Crystal; Space group; Case; Method; Result
YNbO4; P21/c; +2.4% biaxial strain in the (001) plane; PBEsol; "energy relative to the unstrained cell 12.02 meV/atom; mean in-plane stress, positive in tension 6.276 GPa"
ordered Sc0.8In0.2N; C2/m; +1.6% uniaxial strain along [001], other dimensions held; PBEsol; "energy relative to the unstrained cell 3.506 meV/atom; uniaxial stress, positive in tension 6.405 GPa"
Sn3Si5; R3m; +2.4% biaxial strain in the (0001) plane; MACE-MPA-0 (machine-learned potential); "energy relative to the unstrained cell 11.05 meV/atom; mean in-plane stress, positive in tension 2.764 GPa"
WMo3S6Se2; Pmm2; +3.6% shear strain between [100] and [001]; r2SCAN+D3(BJ); "energy relative to the unstrained cell 6.362 meV/atom; shear stress 3.050 GPa"
GeSi5N8; I-4; -1.5% uniaxial strain along [110]; SevenNet-l3i5 (machine-learned potential); "energy relative to the unstrained cell 2.515 meV/atom; uniaxial stress, positive in tension -5.368 GPa"
TaW2N3; P-6m2; +2% uniaxial strain along [0001], other dimensions held; CHGNet 0.3.0 (machine-learned potential); "energy relative to the unstrained cell 7.926 meV/atom; uniaxial stress, positive in tension 10.95 GPa"
PtPd3SiGe3; Pm; -2% biaxial strain in the (001) plane; PET-MAD-S 1.6 (machine-learned potential); "energy relative to the unstrained cell 7.845 meV/atom; mean in-plane stress, positive in tension -3.987 GPa"
indium monoselenide (InSe); -; isolated sheet, +0.5% biaxial strain in its plane; AM05; "energy relative to the unstrained cell 0.352 meV/atom; mean in-plane stress, positive in tension 0.306 N/m"
rubidium hydroxide (RbOH); Cmcm; +4.5% shear strain between [010] and [001]; PET-MAD-S 1.6+D3(BJ) (machine-learned potential); "energy relative to the unstrained cell 0.449 meV/atom; shear stress 0.227 GPa"
ordered SnS1.25Se0.75; -; isolated sheet, +2.4% biaxial strain in its plane; PET-OMAD-S (machine-learned potential); "energy relative to the unstrained cell 11.13 meV/atom; mean in-plane stress, positive in tension 1.772 N/m"
BiSbGa2Te6; -; isolated sheet, +6% biaxial strain in its plane; PBE; "energy relative to the unstrained cell 36.95 meV/atom; mean in-plane stress, positive in tension 2.846 N/m"
SnCuO2; -; isolated sheet, +2.4% uniaxial strain in its plane, at right angles to a shortest lattice vector; MACE-MPA-0 (machine-learned potential); "energy relative to the unstrained cell 2.263 meV/atom; uniaxial stress, positive in tension 0.802 N/m"
ordered Mg0.25Zn0.75O; P3m1; +1.6% uniaxial strain along [1-100], other dimensions held; rigid-ion Morse (force field); "energy relative to the unstrained cell 1.863 meV/atom; uniaxial stress, positive in tension 3.157 GPa"
MgZn2O3; Cm; +2% uniaxial strain along [010]; MACE-MPA-0 (machine-learned potential); "energy relative to the unstrained cell 1.762 meV/atom; uniaxial stress, positive in tension 2.264 GPa"
Al4Te2SeS; P3m1; +3% biaxial strain in the (0001) plane, other dimensions held; CHGNet 0.3.0+D3(BJ) (machine-learned potential); "energy relative to the unstrained cell 11.16 meV/atom; mean in-plane stress, positive in tension 2.075 GPa"
rock-salt GeSe; Fm-3m; +3% biaxial strain in the (001) plane, other dimensions held; PBEsol; "energy relative to the unstrained cell 20.75 meV/atom; mean in-plane stress, positive in tension 4.801 GPa"